monoclinic Cr-Fe-Co compound Cr$_{3}$FeCo$_{4}$ in P2/m, no. 10; r2SCAN meta-GGA; density 8.992 g/cm³; mean distance to the nearest neighbour 2.391 Å; lattice constant a 5.819 Å; lattice constant b 4.877 Å; lattice constant c 5.847 Å; β of the conventional cell 95.01 °
tetragonal Hf-Fe-Ir compound HfFeIr$_{2}$ in P4/mmm, no. 123; r2SCAN meta-GGA (remark: doubtful: it relaxed to a cell whose proportions differ from the given one's by over 8%); density of states within about 0.2 eV of the Fermi level 0.556 states/eV per atom; mean Fermi velocity 4.111 10⁵ m/s; spin polarisation near the Fermi level -71.15 %; shear modulus (Hill average) 90.42 GPa; Young's modulus (Hill average) 240.8 GPa; elastic constant C11 319.8 GPa
tetragonal Mn-Ir-Co-Ga compound Mn$_{2}$IrCo$_{3}$Ga$_{2}$ in P-4m2, no. 115; PET-OMat-S (machine-learned potential); energy of formation -0.28 eV/atom
monoclinic Sr$_{2}$PbO$_{2}$S$_{2}$ in C2/m, no. 12; r2SCAN meta-GGA; mean distance from the Pb site to its 2 nearest neighbours 2.078 Å